{"formula": "W self-diffusion along the Σ13 (431)[-111] symmetric tilt grain boundary in bcc W", "xc": "r²SCAN", "remark": "this method missed its lab check", "formation energy of the W vacancy [eV]": 2.28, "formation energy of the W self-interstitial [eV]": 2.74}